Within DSH, K₃AlP₂ (No. 72) (+1.6% (001) biaxial strain) is found to have a calculated E_g of 1.91 eV. CaFI (No. 129) was studied in WC, where its CBM effective mass equals 0.72 m_e. Within PBEsol, ZrNi₂Si₂ (No. 139) (-2.25% (110) biaxial strain) (remark: without LO-TO splitting) is found to have a highest phonon wavenumber at q = 0 (without LO–TO splitting) of 527 cm⁻¹. ScZr2AgCu2Al3 (Amm2) was studied in PBEsol, where its room-temperature resistivity equals 65.0 uOhm cm. La₂Cl₃I₃ (No. 174) was studied in PET-MAD-S 1.6 (machine-learned potential), where its Voigt–Reuss–Hill shear modulus equals 16.07 GPa, its modulus of elasticity (Hill average) equals 41.15 GPa, its elastic stiffness c11 equals 45.73 GPa, its elastic stiffness c12 equals 15.33 GPa, its elastic stiffness c13 equals 27.64 GPa and its elastic stiffness c33 equals 57.92 GPa. Within PET-OMAD-S (machine-learned potential), Ti₂Mo₃WC₃ (No. 156) is found to have an atomic volume of 12.3 A^3/atom. Within revTPSS, Te₂SeSO₈ (No. 8) is found to have a calculated lowest direct band-gap energy E_dir of 3.281 eV. Within PET-MAD-S 1.6 (machine-learned potential), RbRhTe₂ (No. 166) (fixed KRhTe₂ cell) (remark: without LO-TO splitting) is found to have a highest phonon wavenumber at q = 0 (without LO–TO splitting) of 206 cm⁻¹. HfSnS₂Te₂ (No. 156) was studied in optB88-vdW, where its formation energy equals -0.77 eV/atom. Within PET-MAD-S 1.6 (machine-learned potential), SrZnPt₂Sn (No. 119) is found to have an atomic volume of 21.5 A^3/atom. Al₃N₂As (No. 156) (fixed Ga₃N₂As cell) was studied in HSE06, where its calculated E_g equals 0.00 eV. Within HSE03, LaIrGaN (No. 129) is found to have an atomic volume of 17.5 A^3/atom. Within HSE06, MgCuAl (No. 74) is found to have a formation energy of -0.20 eV/atom. TaV₂W₃ (No. 38) was studied in PBEsol, where its formation energy equals -0.06 eV/atom. MgZn3O4 (R3m) was studied in r2SCAN (remark: doubtful), where its lattice thermal conductivity κ_L along c at 300 K equals 24.50 W m⁻¹ K⁻¹. Mg₄SSe₃ (No. 221) (-1.5% strain applied along the [001] axis) was studied in r2SCAN, where its atomic volume equals 19.5 A^3/atom. CrFe2Rh (I4/mmm) was studied in PBEsol (remark: doubtful), where its lowest zone-center optical phonon frequency (negative if imaginary) equals 176.3 cm⁻¹. Within PBEsol, V₄GaGe (No. 123) is found to have an elastic stiffness c33 of 308.8 GPa, an elastic stiffness c44 of 109.8 GPa, a Voigt-Reuss-Hill Poisson ratio ν_VRH of 0.289, a polycrystalline longitudinal sound velocity of 6.507 km/s, a polycrystalline transverse sound velocity of 3.547 km/s and a Debye temperature from elastic wave velocities of 496.6 K. Within HSE06, Cs₂SeF₂Cl₄ (No. 139) (+1.5% strain applied along the [110] axis) (remark: without LO-TO splitting) is found to have a highest phonon wavenumber at q = 0 (without LO–TO splitting) of 474 cm⁻¹. Within r2SCAN, MoPd₂ (No. 71) (remark: without LO-TO splitting) is found to have a highest phonon wavenumber at q = 0 (without LO–TO splitting) of 213 cm⁻¹. CdIn₄P₄Se (No. 160) was studied in r²SCAN+D3(BJ), where its m_h* (harmonic average over directions) equals 0.198 m_e. Within HSE06, CaAl₂O₄ (No. 11) (+1.6% (001) biaxial strain) is found to have a calculated E_g of 6.90 eV. Within LDA, Hg₃BiClI₂ (No. 6) is found to have a formation energy of -0.44 eV/atom. Within HISS, Hg₄Br₅ClI₂ (No. 42) is found to have a calculated E_g of 2.35 eV.